DFT results

Task: estimate the DFT-r2SCAN result for Ga4Rh2Ba3 (C2/m, no. 12).
Answer: intensity reflection coefficient at 450 nm 49 %, intensity reflection coefficient at 550 nm 49 %, intensity reflection coefficient at 633 nm 49 % and intensity reflection coefficient at 650 nm 49 %

Q: What does DFT-r2SCAN give for Ga2Pd8Ge (Immm, no. 71)?
A: The imaginary part of the interband dielectric function at 0.5 eV is 62, the imaginary part of the interband dielectric function at 0.75 eV is 48, the imaginary part of the interband dielectric function at 1 eV is 37, the imaginary part of the interband dielectric function at 1.25 eV is 30, the imaginary part of the interband dielectric function at 1.5 eV is 26 and the imaginary part of the interband dielectric function at 2 eV is 20.

Task: estimate the DFT-r2SCAN result for Pd9Mn2Te (P4/mmm, no. 123).
Answer: Mn 3d orbital occupancy per atom 5.4, mean energy of the filled manganese 3d states measured from the Fermi level -2.95 eV, Pd 4d orbital occupancy per atom 9.4, mean energy of the filled palladium 4d states measured from the Fermi level -2.71 eV, Te 5s orbital occupancy per atom 1.8 and mean energy of the filled tellurium 5s states measured from the Fermi level -12.37 eV

Q: What does r²SCAN+rVV10 give for Ba3Zn2Bi4 (C2/m)?
A: The mean Bader atomic volume of barium is 29.7 Å³, the mean Bader atomic volume of zinc is 20.6 Å³ and the mean Bader atomic volume of bismuth is 45.9 Å³.

Q: What does DFT-r2SCAN give for BaZn(BO3)F (P-6)?
A: The principal EFG component Vzz at the Ba site is -16.6 ×10²¹ V/m², the Ba-site field-gradient asymmetry parameter is 0.00, the magnitude of CQ(Ba) is 94.7 MHz, the highest-frequency Ba NQR line is 47.3 MHz, the principal EFG component Vzz at the Zn site is 7.17 ×10²¹ V/m² and the Zn-site field-gradient asymmetry parameter is 0.00.

Q: What does r²SCAN+rVV10 give for InCaSb (Cmcm, no. 63)?
A: The elastic constant C11 is 84.3 GPa, the elastic constant C12 is 20.6 GPa, the elastic constant C13 is 18.6 GPa, the elastic constant C22 is 81.9 GPa, the elastic constant C23 is 28.6 GPa and the elastic constant C33 is 94.3 GPa.

Q: What does r²SCAN shifted to the HSE06 gap give for AuNaRbH3 (P63/mmc, no. 194)?
A: The n(E ⊥ c) at 589 nm is 2.12 and the c-axis refractive index at 589 nm is 1.90.

Task: estimate the GW (G0W0 from r²SCAN) result for La2ScRhO6 (P21/c).
Answer: calculated min. direct gap 3.64 eV, QP weight at the VBM 0.75, quasiparticle residue at the bottom of the conduction band 0.77, calculated electronic band gap Eg with SOC included 3.53 eV and calculated min. direct gap (incl. SOC) 3.62 eV